First-principles data

wurtzite AlN (P6$_{3}$mc), (Si$_{\mathrm{Al}}$–Vac$_{\mathrm{N}}$) defect complex, charge -1, spin 1/2, about Cs symmetry, nucleus: Al with 3 N at 2.00 to 2.01 Å, with the most spin by DD-PBE0 on HSE06 geometries → ²⁷Al C$_{Q}$ 5.75 MHz, site spin magnetisation (Voronoi-cell integration) 0.215 electrons